Relaxed structures from a DFT study of the step O-H* + O-Hf(OH)3* → (O)2Hf(OH)2* + H2O (earlier: HfCl4 binds at O-H and loses Cl as HCl, then H2O replaces the grafted group's Cl with OH, releasing HCl (three times)) on hydroxylated monoclinic HfO2(-111), with 2.3 terminal OH and 2.3 bridging OH per nm²

They can include metastable forms, forms that only their symmetry keeps from distorting, and reference structures, such as a clean host or a free molecule. Many lattices were held, and may come from another functional. Learned potentials proposed many of the starting structures, and made any amorphous part.

A slab (14 H, 37 Hf and 81 O atoms), relaxed in r2SCAN+rVV10 with the first 45 atoms held:
132
Lattice="11.8704 0 0 -4.9449 11.0328 0 0 0 24" pbc="T T F"
H 5.751 0.775 4.754
H 0.148 4.439 4.75
H 6.411 8.122 4.751
O 6.536 0.742 5.306
O 0.933 4.409 5.303
O 7.196 8.091 5.304
H 7.313 2.317 5.539
H 1.708 5.995 5.537
H -3.897 9.674 5.537
O 7.827 3.063 5.944
O 2.221 6.74 5.943
O -3.384 10.418 5.944
O 10.59 0.437 6.467
O 4.985 4.115 6.467
O -0.62 7.793 6.467
O 4.18 0.523 6.641
O -1.425 4.201 6.641
O 4.84 7.878 6.641
Hf 9.5 2.307 7.013
Hf 3.895 5.984 7.013
Hf -1.71 9.662 7.013
O 1.743 1.992 7.059
O 8.008 5.67 7.058
O 2.403 9.348 7.057
Hf 6.26 0.164 7.235
Hf 3.756 2.563 7.218
Hf 0.655 3.841 7.234
Hf -1.849 6.241 7.217
Hf 6.92 7.519 7.234
Hf 4.416 9.918 7.217
O 8.253 0.694 7.278
O 2.648 4.372 7.278
O -2.957 8.05 7.277
Hf 0.508 0.409 7.537
Hf 6.774 4.087 7.537
Hf 1.168 7.764 7.537
O 5.817 2.116 7.938
O 0.213 5.793 7.937
O 6.478 9.47 7.937
O -0.556 2.245 8.128
O 5.71 5.923 8.128
O 0.104 9.6 8.128
O 8.502 3.201 8.478
O 2.897 6.879 8.478
O -2.708 10.556 8.478
O 3.705 2.778 9.2
O -1.897 6.452 9.179
O 4.355 10.118 9.18
O 6.606 0.163 9.548
O 7.27 7.501 9.517
O 1.024 3.832 9.55
O 0.201 0.3 9.682
O 6.469 3.971 9.692
O 0.87 7.659 9.693
Hf -0.096 5.658 10.04
Hf 6.151 9.325 10.032
Hf 5.464 1.993 10.074
Hf -0.269 2.287 10.274
O -1.384 4.098 10.318
Hf 5.993 5.956 10.291
Hf 0.399 9.64 10.318
O 4.216 0.406 10.368
O 9.614 1.687 10.43
O 4.882 7.767 10.356
O -1.579 9.036 10.44
Hf 8.518 3.51 10.478
O 4.026 5.358 10.456
Hf 2.901 7.187 10.518
Hf -2.702 10.842 10.495
Hf 8.358 0.1 10.723
Hf -2.85 7.471 10.716
Hf 2.784 3.788 10.784
O 1.76 1.792 11.096
O 8.028 5.482 11.08
O 2.43 9.164 11.116
O -3.983 9.29 11.228
O 7.233 1.956 11.282
O 1.635 5.641 11.265
O -1.062 6.671 11.584
O 5.207 10.355 11.575
O 4.551 2.929 11.684
O -0.289 2.586 12.294
O 5.987 6.24 12.319
O 0.403 9.93 12.355
O 8.842 3.565 12.628
O -2.461 10.837 12.647
O 3.191 7.221 12.688
O 8.045 0.005 12.833
O -3.192 7.327 12.81
O 2.42 3.698 12.857
Hf 1.424 1.689 13.207
Hf 7.731 5.387 13.231
Hf 2.089 9.097 13.344
Hf 7.654 1.988 13.416
O -0.002 5.087 13.488
Hf -1.116 6.885 13.544
O 6.245 8.746 13.457
Hf -3.652 9.267 13.523
Hf 5.152 10.56 13.534
O 6.525 3.786 13.625
Hf 1.99 5.629 13.553
O 0.22 0.095 13.739
Hf 4.489 3.244 13.742
O 5.682 1.367 13.839
Hf -1.244 3.509 13.776
Hf 4.99 7.161 13.779
O 0.891 7.465 13.777
Hf -0.722 10.766 13.82
O 9.674 1.583 14.09
O 3.203 1.654 14.143
O -1.569 8.881 14.094
O 4.063 5.283 14.197
O -2.344 5.343 14.316
O 3.942 9.036 14.336
O 0.407 2.72 14.831
O 6.684 6.39 14.839
O 1.189 10.151 14.895
H 0.936 3.477 15.216
H 7.203 7.131 15.248
O 1.7 4.983 15.474
O -3.905 8.72 15.465
O 7.646 1.887 15.564
H 8.539 1.688 15.867
O 4.966 2.744 15.91
O 3.988 0.079 15.96
Hf 5.946 0.803 16.038
H 2.495 4.92 16.012
H -3.107 8.729 16.003
H 3.329 0.778 16.061
H 5.433 3.462 16.354
O 6.488 0.435 17.842
H 6.73 0.051 18.679

A slab (14 H, 37 Hf and 81 O atoms), relaxed in rev-vdW-DF2 with the first 45 atoms held:
132
Lattice="11.8704 0 0 -4.9449 11.0328 0 0 0 24" pbc="T T F"
H 5.751 0.775 4.754
H 0.148 4.439 4.75
H 6.411 8.122 4.751
O 6.536 0.742 5.306
O 0.933 4.409 5.303
O 7.196 8.091 5.304
H 7.313 2.317 5.539
H 1.708 5.995 5.537
H -3.897 9.674 5.537
O 7.827 3.063 5.944
O 2.221 6.74 5.943
O -3.384 10.418 5.944
O 10.59 0.437 6.467
O 4.985 4.115 6.467
O -0.62 7.793 6.467
O 4.18 0.523 6.641
O -1.425 4.201 6.641
O 4.84 7.878 6.641
Hf 9.5 2.307 7.013
Hf 3.895 5.984 7.013
Hf -1.71 9.662 7.013
O 1.743 1.992 7.059
O 8.008 5.67 7.058
O 2.403 9.348 7.057
Hf 6.26 0.164 7.235
Hf 3.756 2.563 7.218
Hf 0.655 3.841 7.234
Hf -1.849 6.241 7.217
Hf 6.92 7.519 7.234
Hf 4.416 9.918 7.217
O 8.253 0.694 7.278
O 2.648 4.372 7.278
O -2.957 8.05 7.277
Hf 0.508 0.409 7.537
Hf 6.774 4.087 7.537
Hf 1.168 7.764 7.537
O 5.817 2.116 7.938
O 0.213 5.793 7.937
O 6.478 9.47 7.937
O -0.556 2.245 8.128
O 5.71 5.923 8.128
O 0.104 9.6 8.128
O 8.502 3.201 8.478
O 2.897 6.879 8.478
O -2.708 10.556 8.478
O 3.7 2.778 9.213
O -1.901 6.452 9.192
O 4.351 10.119 9.193
O 7.274 7.502 9.531
O 6.609 0.164 9.563
O 1.028 3.833 9.565
O 0.201 0.296 9.698
O 6.469 3.967 9.708
O 0.87 7.655 9.708
Hf 6.151 9.325 10.045
Hf 5.463 1.992 10.091
Hf -0.096 5.657 10.054
Hf -0.267 2.287 10.297
O -1.389 4.097 10.337
Hf 5.996 5.957 10.315
Hf 0.402 9.639 10.344
O 4.212 0.403 10.386
O 9.613 1.682 10.446
O 4.878 7.766 10.374
Hf 8.511 3.502 10.497
O 4.025 5.352 10.473
Hf 2.896 7.179 10.536
O -1.579 9.031 10.457
Hf -2.708 10.835 10.513
Hf -2.852 7.465 10.748
Hf 8.356 0.094 10.755
Hf 2.783 3.782 10.817
O 1.758 1.789 11.127
O 8.025 5.48 11.111
O 2.428 9.159 11.146
O 7.228 1.948 11.321
O 1.631 5.633 11.302
O -3.988 9.284 11.265
O -1.058 6.666 11.619
O 5.211 10.35 11.611
O 4.552 2.92 11.721
O -0.299 2.579 12.331
O 5.977 6.234 12.356
O 0.397 9.925 12.394
O 8.842 3.56 12.663
O 3.191 7.217 12.724
O -2.456 10.832 12.682
O 2.42 3.689 12.904
O -3.192 7.32 12.855
O 3.096 11.027 12.878
Hf 1.421 1.681 13.252
Hf 7.728 5.379 13.277
Hf 2.088 9.089 13.391
Hf 7.651 1.98 13.468
O -0.002 5.076 13.531
O 6.246 8.735 13.5
Hf 1.99 5.624 13.609
Hf -1.12 6.874 13.591
Hf -3.65 9.262 13.579
Hf 5.15 10.548 13.581
O 6.519 3.78 13.677
O 0.22 0.088 13.8
Hf 4.482 3.233 13.795
Hf -1.247 3.496 13.835
Hf 4.988 7.15 13.839
O 0.888 7.458 13.838
O 5.678 1.359 13.897
Hf -0.721 10.759 13.881
O 3.194 1.642 14.214
O 9.671 1.572 14.151
O -1.572 8.873 14.161
O 4.056 5.275 14.266
O -2.347 5.332 14.381
O 3.94 9.025 14.405
O 0.407 2.711 14.893
O 6.686 6.38 14.901
O 1.191 10.141 14.958
H 0.941 3.481 15.285
H 7.21 7.136 15.313
O 1.684 4.972 15.54
O 7.954 8.698 15.53
O 7.649 1.886 15.631
H 8.554 1.682 15.929
O 3.982 0.067 16.04
O 4.965 2.739 15.982
H 3.313 0.772 16.142
Hf 5.949 0.79 16.121
H 2.482 4.906 16.093
H -3.116 8.705 16.082
H 5.434 3.467 16.428
O 6.498 0.411 17.93
H 6.744 0.002 18.765

A slab (14 H, 37 Hf and 81 O atoms), relaxed in PBEsol with the first 45 atoms held:
132
Lattice="11.8704 0 0 -4.9449 11.0328 0 0 0 24" pbc="T T F"
H 5.751 0.775 4.754
H 0.148 4.439 4.75
H 6.411 8.122 4.751
O 6.536 0.742 5.306
O 0.933 4.409 5.303
O 7.196 8.091 5.304
H 7.313 2.317 5.539
H 1.708 5.995 5.537
H -3.897 9.674 5.537
O 7.827 3.063 5.944
O 2.221 6.74 5.943
O -3.384 10.418 5.944
O 10.59 0.437 6.467
O 4.985 4.115 6.467
O -0.62 7.793 6.467
O 4.18 0.523 6.641
O -1.425 4.201 6.641
O 4.84 7.878 6.641
Hf 9.5 2.307 7.013
Hf 3.895 5.984 7.013
Hf -1.71 9.662 7.013
O 1.743 1.992 7.059
O 8.008 5.67 7.058
O 2.403 9.348 7.057
Hf 6.26 0.164 7.235
Hf 3.756 2.563 7.218
Hf 0.655 3.841 7.234
Hf -1.849 6.241 7.217
Hf 6.92 7.519 7.234
Hf 4.416 9.918 7.217
O 8.253 0.694 7.278
O 2.648 4.372 7.278
O -2.957 8.05 7.277
Hf 0.508 0.409 7.537
Hf 6.774 4.087 7.537
Hf 1.168 7.764 7.537
O 5.817 2.116 7.938
O 0.213 5.793 7.937
O 6.478 9.47 7.937
O -0.556 2.245 8.128
O 5.71 5.923 8.128
O 0.104 9.6 8.128
O 8.502 3.201 8.478
O 2.897 6.879 8.478
O -2.708 10.556 8.478
O 3.705 2.78 9.199
O -1.896 6.454 9.179
O 4.357 10.125 9.181
O 7.271 7.505 9.519
O 6.605 0.165 9.551
O 1.025 3.835 9.552
O 0.205 0.301 9.682
O 6.472 3.973 9.69
O 0.874 7.66 9.693
Hf -0.096 5.654 10.035
Hf 6.15 9.323 10.027
Hf 5.463 1.99 10.07
Hf -0.265 2.291 10.275
O -1.387 4.098 10.314
Hf 5.997 5.96 10.291
O 4.878 7.768 10.345
Hf 0.402 9.643 10.322
O 4.213 0.405 10.365
O 9.617 1.69 10.438
O -1.579 9.04 10.446
Hf 8.513 3.51 10.482
O 4.027 5.361 10.462
Hf 2.898 7.186 10.519
Hf -2.707 10.843 10.498
Hf 8.359 0.106 10.728
Hf -2.848 7.475 10.72
Hf 2.787 3.79 10.789
O 1.752 1.794 11.103
O 8.022 5.484 11.085
O 2.428 9.165 11.121
O -3.984 9.291 11.236
O 7.233 1.957 11.279
O 1.635 5.637 11.272
O -1.06 6.669 11.581
O 5.207 10.352 11.574
O 4.55 2.927 11.682
O -0.295 2.596 12.297
O 5.983 6.255 12.317
O 0.4 9.926 12.36
O 8.838 3.566 12.634
O 3.189 7.223 12.69
O -2.46 10.844 12.653
O 8.048 0.011 12.834
O -3.186 7.331 12.807
O 2.427 3.698 12.858
Hf 1.416 1.693 13.219
Hf 7.726 5.393 13.237
Hf 2.089 9.093 13.342
Hf 7.651 1.994 13.417
O -0.001 5.096 13.499
Hf 1.993 5.631 13.548
Hf -1.119 6.885 13.541
O 6.246 8.754 13.467
Hf -3.65 9.271 13.518
Hf 5.149 10.558 13.533
O 6.518 3.792 13.625
Hf 4.484 3.242 13.743
O 0.22 0.095 13.753
O 5.679 1.371 13.832
Hf -1.24 3.511 13.787
Hf 4.995 7.161 13.789
O 0.891 7.464 13.789
Hf -0.72 10.768 13.83
O 9.672 1.585 14.111
O -1.575 8.886 14.11
O 3.197 1.658 14.16
O 4.056 5.286 14.212
O -2.342 5.349 14.312
O 3.943 9.037 14.334
O 0.413 2.74 14.826
O 6.691 6.408 14.832
O 1.193 10.153 14.893
H 0.96 3.538 15.197
H 7.225 7.195 15.217
O 7.954 8.632 15.444
O 1.693 4.914 15.457
O 7.656 1.89 15.561
H 8.585 1.668 15.772
O 4.979 2.741 15.905
O 3.998 0.103 15.961
H 3.359 0.845 15.999
Hf 5.962 0.802 16.039
H 2.511 4.821 15.975
H -3.1 8.611 15.972
H 5.457 3.465 16.346
O 6.489 0.417 17.843
H 6.73 0.006 18.68

A slab (12 H, 37 Hf and 80 O atoms), relaxed in r2SCAN+rVV10 with the first 45 atoms held:
129
Lattice="11.8704 0 0 -4.9449 11.0328 0 0 0 24" pbc="T T F"
H 5.751 0.775 4.754
H 0.148 4.439 4.75
H 6.411 8.122 4.751
O 6.536 0.742 5.306
O 0.933 4.409 5.303
O 7.196 8.091 5.304
H 7.313 2.317 5.539
H 1.708 5.995 5.537
H -3.897 9.674 5.537
O 7.827 3.063 5.944
O 2.221 6.74 5.943
O -3.384 10.418 5.944
O 10.59 0.437 6.467
O 4.985 4.115 6.467
O -0.62 7.793 6.467
O 4.18 0.523 6.641
O -1.425 4.201 6.641
O 4.84 7.878 6.641
Hf 9.5 2.307 7.013
Hf 3.895 5.984 7.013
Hf -1.71 9.662 7.013
O 1.743 1.992 7.059
O 8.008 5.67 7.058
O 2.403 9.348 7.057
Hf 6.26 0.164 7.235
Hf 3.756 2.563 7.218
Hf 0.655 3.841 7.234
Hf -1.849 6.241 7.217
Hf 6.92 7.519 7.234
Hf 4.416 9.918 7.217
O 8.253 0.694 7.278
O 2.648 4.372 7.278
O -2.957 8.05 7.277
Hf 0.508 0.409 7.537
Hf 6.774 4.087 7.537
Hf 1.168 7.764 7.537
O 5.817 2.116 7.938
O 0.213 5.793 7.937
O 6.478 9.47 7.937
O -0.556 2.245 8.128
O 5.71 5.923 8.128
O 0.104 9.6 8.128
O 8.502 3.201 8.478
O 2.897 6.879 8.478
O -2.708 10.556 8.478
O 3.698 2.756 9.183
O -1.907 6.448 9.183
O 4.361 10.127 9.186
O 6.611 0.153 9.539
O 1.003 3.824 9.529
O 7.274 7.508 9.535
O 0.205 0.298 9.685
O 6.472 3.973 9.688
O 0.864 7.658 9.689
Hf 5.495 1.974 10.042
Hf -0.116 5.657 10.04
Hf 6.151 9.337 10.042
Hf -0.273 2.277 10.288
Hf 5.999 5.956 10.29
Hf 0.391 9.637 10.32
O 4.226 0.41 10.37
O 9.619 1.684 10.427
O -1.386 4.09 10.361
O 4.022 5.357 10.42
O 4.888 7.767 10.362
O -1.584 9.039 10.439
Hf 8.507 3.492 10.504
Hf 2.907 7.173 10.493
Hf -2.693 10.85 10.502
Hf 8.355 0.121 10.743
Hf 2.753 3.797 10.718
Hf -2.851 7.473 10.733
O 1.763 1.789 11.098
O 8.035 5.473 11.099
O 2.437 9.155 11.085
O 1.631 5.633 11.236
O 7.228 1.948 11.272
O -3.967 9.315 11.255
O 4.548 2.994 11.584
O -1.062 6.679 11.585
O 5.205 10.362 11.588
O -0.283 2.547 12.315
O 5.987 6.206 12.32
O 0.392 9.893 12.359
O 8.79 3.528 12.675
O 3.207 7.195 12.655
O -2.388 10.894 12.704
O 2.418 3.675 12.796
O -3.183 7.331 12.827
O 3.083 11.015 12.845
Hf 1.449 1.696 13.243
Hf 2.14 9.018 13.227
Hf 7.733 5.362 13.252
Hf 4.486 3.23 13.536
O -0.015 5.059 13.477
Hf 1.98 5.601 13.53
Hf -1.111 6.877 13.549
O 6.264 8.741 13.469
Hf -3.621 9.28 13.544
O 5.579 1.377 13.582
Hf 7.597 1.937 13.579
Hf 5.156 10.565 13.55
O 0.243 0.092 13.738
O 6.499 3.773 13.73
O 0.902 7.423 13.714
Hf -1.27 3.467 13.785
Hf 5.009 7.149 13.778
Hf -0.637 10.802 13.872
O 9.671 1.556 14.104
O 4.053 5.245 14.148
O -1.55 8.894 14.153
O 3.209 1.755 14.312
O -2.344 5.336 14.318
O 3.943 9.004 14.316
O 0.405 2.716 14.841
O 6.682 6.391 14.842
O 1.213 9.943 14.826
H 0.926 3.47 15.232
H 7.199 7.141 15.242
O 1.697 5.005 15.463
O 7.958 8.707 15.475
O 7.388 1.592 15.581
H 3.774 1.091 16.049
H 2.499 4.973 15.992
H -3.116 8.677 16.015
O 4.358 0.318 16.099
Hf 6.379 0.155 16.295
O 2.085 10.446 17.958
H 2.769 10.346 18.615

A slab (12 H, 37 Hf and 80 O atoms), relaxed in rev-vdW-DF2 with the first 45 atoms held:
129
Lattice="11.8704 0 0 -4.9449 11.0328 0 0 0 24" pbc="T T F"
H 5.751 0.775 4.754
H 0.148 4.439 4.75
H 6.411 8.122 4.751
O 6.536 0.742 5.306
O 0.933 4.409 5.303
O 7.196 8.091 5.304
H 7.313 2.317 5.539
H 1.708 5.995 5.537
H -3.897 9.674 5.537
O 7.827 3.063 5.944
O 2.221 6.74 5.943
O -3.384 10.418 5.944
O 10.59 0.437 6.467
O 4.985 4.115 6.467
O -0.62 7.793 6.467
O 4.18 0.523 6.641
O -1.425 4.201 6.641
O 4.84 7.878 6.641
Hf 9.5 2.307 7.013
Hf 3.895 5.984 7.013
Hf -1.71 9.662 7.013
O 1.743 1.992 7.059
O 8.008 5.67 7.058
O 2.403 9.348 7.057
Hf 6.26 0.164 7.235
Hf 3.756 2.563 7.218
Hf 0.655 3.841 7.234
Hf -1.849 6.241 7.217
Hf 6.92 7.519 7.234
Hf 4.416 9.918 7.217
O 8.253 0.694 7.278
O 2.648 4.372 7.278
O -2.957 8.05 7.277
Hf 0.508 0.409 7.537
Hf 6.774 4.087 7.537
Hf 1.168 7.764 7.537
O 5.817 2.116 7.938
O 0.213 5.793 7.937
O 6.478 9.47 7.937
O -0.556 2.245 8.128
O 5.71 5.923 8.128
O 0.104 9.6 8.128
O 8.502 3.201 8.478
O 2.897 6.879 8.478
O -2.708 10.556 8.478
O 3.693 2.755 9.196
O -1.911 6.448 9.197
O 4.358 10.127 9.199
O 1.007 3.825 9.543
O 7.278 7.509 9.55
O 6.615 0.152 9.553
O 0.205 0.294 9.701
O 6.472 3.97 9.704
O 0.864 7.654 9.705
Hf 5.495 1.973 10.055
Hf -0.116 5.656 10.054
Hf 6.151 9.336 10.056
Hf -0.27 2.278 10.312
Hf 6.002 5.956 10.314
Hf 0.394 9.637 10.347
O 4.223 0.409 10.392
O 9.62 1.679 10.443
O -1.389 4.089 10.381
O 4.022 5.352 10.435
O 4.885 7.765 10.381
Hf 8.501 3.485 10.522
Hf 2.901 7.165 10.511
O -1.584 9.033 10.454
Hf -2.699 10.843 10.519
Hf 8.354 0.116 10.774
Hf 2.751 3.791 10.751
Hf -2.852 7.467 10.766
O 1.761 1.786 11.131
O 8.034 5.469 11.131
O 2.437 9.151 11.117
O 7.224 1.941 11.306
O 1.626 5.626 11.273
O -3.971 9.308 11.292
O 4.552 2.99 11.619
O -1.057 6.673 11.621
O 5.21 10.356 11.624
O -0.292 2.539 12.355
O 5.979 6.199 12.359
O 0.384 9.882 12.399
O 8.792 3.52 12.711
O 3.209 7.187 12.69
O -2.384 10.888 12.742
O 2.418 3.666 12.842
O -3.182 7.322 12.873
O 3.081 11.006 12.89
Hf 1.448 1.688 13.29
Hf 7.733 5.353 13.299
Hf 2.14 9.009 13.271
O -0.014 5.047 13.523
O 6.265 8.73 13.515
O 5.578 1.366 13.621
Hf 7.596 1.93 13.638
Hf 4.484 3.219 13.583
Hf 1.981 5.595 13.589
Hf -1.113 6.865 13.597
Hf -3.619 9.274 13.602
Hf 5.154 10.552 13.598
O 0.242 0.086 13.798
Hf -1.272 3.454 13.847
O 6.497 3.767 13.789
Hf 5.008 7.135 13.84
O 0.902 7.418 13.778
Hf -0.637 10.792 13.932
O 9.668 1.544 14.172
O 4.05 5.235 14.216
O -1.551 8.884 14.222
O 3.207 1.744 14.379
O -2.345 5.324 14.385
O 3.941 8.991 14.382
O 0.409 2.706 14.905
O 6.686 6.381 14.906
O 1.217 9.938 14.886
H 0.934 3.472 15.303
H 7.207 7.143 15.313
O 1.686 4.993 15.532
O 7.948 8.692 15.544
O 7.376 1.591 15.65
H 3.771 1.104 16.113
H 2.492 4.96 16.074
H -3.122 8.661 16.095
O 4.352 0.316 16.181
Hf 6.379 0.14 16.376
O 2.099 10.41 18.037
H 2.8 10.314 18.691

A slab (12 H, 37 Hf and 80 O atoms), relaxed in PBEsol with the first 45 atoms held:
129
Lattice="11.8704 0 0 -4.9449 11.0328 0 0 0 24" pbc="T T F"
H 5.751 0.775 4.754
H 0.148 4.439 4.75
H 6.411 8.122 4.751
O 6.536 0.742 5.306
O 0.933 4.409 5.303
O 7.196 8.091 5.304
H 7.313 2.317 5.539
H 1.708 5.995 5.537
H -3.897 9.674 5.537
O 7.827 3.063 5.944
O 2.221 6.74 5.943
O -3.384 10.418 5.944
O 10.59 0.437 6.467
O 4.985 4.115 6.467
O -0.62 7.793 6.467
O 4.18 0.523 6.641
O -1.425 4.201 6.641
O 4.84 7.878 6.641
Hf 9.5 2.307 7.013
Hf 3.895 5.984 7.013
Hf -1.71 9.662 7.013
O 1.743 1.992 7.059
O 8.008 5.67 7.058
O 2.403 9.348 7.057
Hf 6.26 0.164 7.235
Hf 3.756 2.563 7.218
Hf 0.655 3.841 7.234
Hf -1.849 6.241 7.217
Hf 6.92 7.519 7.234
Hf 4.416 9.918 7.217
O 8.253 0.694 7.278
O 2.648 4.372 7.278
O -2.957 8.05 7.277
Hf 0.508 0.409 7.537
Hf 6.774 4.087 7.537
Hf 1.168 7.764 7.537
O 5.817 2.116 7.938
O 0.213 5.793 7.937
O 6.478 9.47 7.937
O -0.556 2.245 8.128
O 5.71 5.923 8.128
O 0.104 9.6 8.128
O 8.502 3.201 8.478
O 2.897 6.879 8.478
O -2.708 10.556 8.478
O 3.699 2.758 9.183
O -1.905 6.452 9.183
O 4.363 10.134 9.186
O 6.612 0.154 9.54
O 1.004 3.828 9.53
O 7.275 7.514 9.537
O 0.209 0.298 9.684
O 6.475 3.974 9.687
O 0.869 7.659 9.688
Hf 5.496 1.97 10.036
Hf -0.117 5.653 10.035
Hf 6.149 9.336 10.037
Hf -0.269 2.282 10.289
Hf 6.003 5.961 10.29
Hf 0.396 9.641 10.322
O 4.224 0.41 10.366
O 9.622 1.688 10.436
O -1.389 4.091 10.353
O 4.024 5.36 10.428
O 4.884 7.768 10.35
O -1.582 9.044 10.447
Hf 8.502 3.491 10.508
Hf 2.904 7.173 10.496
Hf -2.697 10.853 10.504
Hf 2.755 3.8 10.722
Hf -2.849 7.478 10.737
Hf 8.356 0.127 10.75
O 1.756 1.792 11.104
O 8.03 5.475 11.102
O 2.436 9.157 11.09
O 1.63 5.631 11.242
O 7.227 1.947 11.272
O -3.967 9.316 11.262
O 4.548 2.988 11.582
O -1.06 6.677 11.582
O 5.204 10.36 11.588
O -0.283 2.562 12.317
O 5.986 6.224 12.319
O 0.394 9.894 12.363
O 8.785 3.532 12.681
O 3.206 7.197 12.658
O -2.388 10.905 12.711
O 2.425 3.677 12.794
O -3.177 7.335 12.823
O 3.084 11.02 12.85
Hf 2.143 9.017 13.234
Hf 1.439 1.705 13.255
Hf 7.73 5.369 13.257
Hf 4.486 3.234 13.533
O -0.013 5.068 13.485
Hf 1.983 5.606 13.524
Hf -1.113 6.874 13.545
O 6.266 8.752 13.48
Hf -3.62 9.286 13.538
Hf 5.152 10.565 13.55
O 5.576 1.384 13.6
Hf 7.602 1.945 13.589
O 6.493 3.781 13.727
O 0.903 7.424 13.731
O 0.243 0.095 13.751
Hf -1.266 3.47 13.795
Hf 5.017 7.149 13.791
Hf -0.635 10.792 13.872
O 9.675 1.559 14.105
O 4.049 5.25 14.159
O -1.556 8.897 14.164
O 3.203 1.773 14.334
O -2.34 5.341 14.315
O 3.947 9.005 14.315
O 0.411 2.738 14.836
O 6.693 6.41 14.836
O 1.213 9.949 14.832
H 0.952 3.534 15.208
H 7.226 7.206 15.214
O 1.694 4.928 15.441
O 7.953 8.62 15.452
O 7.394 1.618 15.584
H 3.765 1.161 15.845
H 2.52 4.862 15.948
H -3.1 8.562 15.976
O 4.33 0.372 16.077
Hf 6.337 0.2 16.28
O 1.983 10.5 17.969
H 2.669 10.438 18.644
